First-principles data

(101) Sr3Ti2O5F4 surface (I4/mmm, no. 139), terminated by half a layer of Sr over O, from the bulk band edges; r²SCAN; EA: 2.58 eV
(311) cubic potassium hexabromostannate surface, terminated by Br (out of KBr3) over KBr2 (out of KBr3) and Sn, from the bulk band edges; HSE; EA: 5.18 eV
(10-1) C8H8Br2CoN2S2 surface (C2/c, no. 15), terminated by Br over 2 H, from the bulk band edges; r2SCAN+rVV10; EA: 4.55 eV
(110) ordered AlSb0.25As0.75 surface (P-43m, no. 215), terminated by Al2SbAs over Al2As2, from the bulk band edges; r2SCAN+rVV10; EA: 4.40 eV
(110) sphalerite zinc telluride surface, terminated by ZnTe over ZnTe, from the bulk band edges; HSE; EA: 3.31 eV; vs measured: ZnTe (cubic, F-43m): electron affinity = 3.53 eV (298 K)
Cs2TcF6 (P-3m1), (10-10) surface, ending in Cs over F, from the bulk band edges; HSE; EA: 1.67 eV
(100) orthorhombic Bi2MoO6 surface, terminated by O over half a layer of O, Mo, 2 Bi, half a layer of O and 3 O, from the bulk band edges; r²SCAN; EA: 3.88 eV
(11-20) Ni2ScSbO6 surface (R3, no. 146), terminated by O over O, O and Ni2ScSb, from the bulk band edges; HSE; EA: 3.45 eV
(110) CdGeAsP surface (I2_12_12_1, no. 24), terminated by As over CdGe, from the bulk band edges; HSE; EA: 4.27 eV
(100) K2Na(NH2)3 surface (P4_2/m, no. 84), terminated by Na over 2 H (out of NaNH2), 2 H, 3 N, 2 H and 4 K, from the bulk band edges; HSE; EA: 1.37 eV
Ba3InP3 (barium indium phosphide) (Pnma, no. 62), (100) surface, terminated by P over Ba, from the bulk band edges; HSE; EA: 1.84 eV
CaMgSnO4 (Imma), (110) surface, ending in half a plane of Ca over 2 O, from the bulk band edges; r²SCAN; EA: 2.53 eV
AgSiF5 (C2/c), (110) surface, ending in F over Ag, from the bulk band edges; r²SCAN; EA: 3.73 eV
(110) defect chalcopyrite zinc thiogallate surface, terminated by half a layer of GaS2 over ZnGaS2, from the bulk band edges; r²SCAN; EA: 4.10 eV
(100) RbVO2(SeO4)·3H2O surface (P2_1, no. 4), terminated by H over O and O, from the bulk band edges; HSE; EA: 3.51 eV
diamond cubic Si (Fd-3m), (110) surface, ending in Si over Si, from the bulk band edges; HSE; EA: 4.34 eV; vs measured: Si (cubic, Fd-3m): electron affinity = 4.05 eV